First-principles data

MoSiO$_2$ (P3m1, trigonal), at 4 GPa / r2SCAN / DOS near E$_F$ (about ±0.2 eV) 0.289 states/eV per atom / ⟨v$_F$⟩ 6.077 10⁵ m/s
B2 HfRu (Pm-3m) / r2SCAN / DOS near E$_F$ (about ±0.2 eV) 0.182 states/eV per atom / ⟨v$_F$⟩ 7.856 10⁵ m/s
Al$_6$Ga$_2$Rh (P-62m, hexagonal) / WC / DOS near E$_F$ (about ±0.2 eV) 0.272 states/eV per atom
Hf$_4$BP$_3$ (Pm-3m, cubic), at 1.5 GPa / HSE12s / DOS near E$_F$ (about ±0.2 eV) 0.233 states/eV per atom
HgCd$_3$Te$_4$ (Pm-3m, cubic) / MS-PBEl / DOS near E$_F$ (about ±0.2 eV) 0.429 states/eV per atom
LaNiO3 (R-3c), +1.2% uniaxial strain along [1-100] / r2SCAN (remark: doubtful: the differences between the cells may be largely numerical noise or rounding) / DOS near E$_F$ (about ±0.2 eV) 0.293 states/eV per atom
ZrTaPt8 (Cmmm), on the lattice of ZrTaAu8 / HSE06 / DOS near E$_F$ (about ±0.2 eV) 0.976 states/eV per atom
LaIr2Zn2 (I4/mmm), +1.8% shear strain between [100] and [001] / mBEEF / DOS near E$_F$ (about ±0.2 eV) 0.429 states/eV per atom
NiMnZr$_8$ (C2/m, monoclinic), +1.5% uniaxial strain along [010], other dimensions held / LDA / DOS near E$_F$ (about ±0.2 eV) 1.273 states/eV per atom
Cu2RhCo4Ni (P4/mmm) / rVV10 / DOS near E$_F$ (about ±0.2 eV) 1.335 states/eV per atom / spin polarisation in the vicinity of the Fermi level -71.65 % / G$_{VRH}$ 70.13 GPa / Hill-averaged Young's modulus 186.7 GPa / elastic stiffness constant C$_{11}$ 230.1 GPa / elastic stiffness constant C$_{12}$ 181.4 GPa
Zn$_3$Co$_2$Mn (Cmmm, orthorhombic) / PBEsol / DOS near E$_F$ (about ±0.2 eV) 0.862 states/eV per atom / spin polarisation in the vicinity of the Fermi level -56.97 % / max. atomic spin moment m$_s$ 2.901 Bohr magnetons
NiPtFe$_3$Mn (Pm, monoclinic) / PBEsol / DOS near E$_F$ (about ±0.2 eV) 1.267 states/eV per atom / spin polarisation in the vicinity of the Fermi level 16.41 % / max. atomic spin moment m$_s$ 2.498 Bohr magnetons
Co3Ir2Si5 (C2/m), -0.8% uniaxial strain along [100] / PBEsol / DOS near E$_F$ (about ±0.2 eV) 0.517 states/eV per atom / E(ε) − E(0) 0.433 meV per atom / uniaxial stress (+ tensile, − compressive) -1.324 GPa
AgAu (Pm-3m, cubic) / WC / DOS near E$_F$ (about ±0.2 eV) 0.294 states/eV per atom / total energy with respect to the I41/amd structure 49.08 meV per atom
VZrS$_2$Se$_2$ (P-6m2, hexagonal) / r2SCAN / DOS near E$_F$ (about ±0.2 eV) 0.195 states/eV per atom / spin polarisation in the vicinity of the Fermi level 58.42 % / max. atomic spin moment m$_s$ 1.255 Bohr magnetons
Ni$_2$YbAs$_2$ (I4/mmm, tetragonal), +2% biaxial strain in the (100) plane / MS-B86bl / DOS near E$_F$ (about ±0.2 eV) 0.483 states/eV per atom / E(ε) − E(0) 8.238 meV per atom / average in-plane stress (σ$_{xx}$ + σ$_{yy}$)/2 (tensile > 0) 3.865 GPa